Within DFT (PBEsol), W2C [Pbcn] is found to have a calculated band gap of 0.00 eV. In experiments on W2C (Pbcn), the band gap is 0 eV (orthorhombic, metallic, no gap).
LaZr2Pd2 [I4/mmm] was studied in r2SCAN meta-GGA, where its calculated band gap equals 0.00 eV.
HfZrRh2Pd2Ag2 [Pmmm] (superlattice period 2 + 2) was studied in r2SCAN meta-GGA, where its calculated band gap equals 0.00 eV.
Within DFT (PBEsol), NiPdAl [P4/mbm] (1 + 1 superlattice) is found to have a calculated band gap of 0.00 eV.